DFT results

Task: estimate the HSE result for a Hf_Zr center (site 3 of 5) in ScZr12Zn3 (space group P4/mmm) (1 of 24 replaced).
Answer: substitution energy 0.13 eV

Task: estimate the PET-OMat-S (machine-learned potential) result for a La_Ba center (12-fold site) in Ba4As (space group R-3m) (1 of 28 replaced).
Answer: substitution energy 1.04 eV

Q: What does r²SCAN give for a Mn_Ti center in cubic SrTiO3 (1 of 8 replaced)?
A: The substitution energy is 4.21 eV.

Task: estimate the HSE result for an Y_Mg center in hexagonal MgB2 (1 of 8 replaced).
Answer: substitution energy -1.49 eV

Q: What does r²SCAN give for a Mn_Ta center in Ta2V3Ni (space group R-3m) (1 of 8 replaced) (remark: doubtful: it includes the strain energy of another functional's geometry)?
A: The substitution energy is 0.76 eV.

Q: What does HSE give for a Zr_W center (next to 6 Si, 2 Ti and 4 W) in W2Ti3V3Si8 (space group Pmm2) (1 of 4 replaced)?
A: The substitution energy is -0.62 eV.

Q: What does BEEF-vdW give for F substituting for O (next to 1 Mg, 2 Sn and 1 Zn) in MgZn3Sn2O8 (space group C2/m) (1 in 16) (remark: doubtful: it includes the strain energy of another functional's geometry)?
A: The substitution energy is 0.27 eV.

Q: What does r²SCAN give for a Cu_Sn center in Mg3SnSe4 (space group I-42m) (1 of 5 replaced)?
A: The substitution energy is -0.17 eV.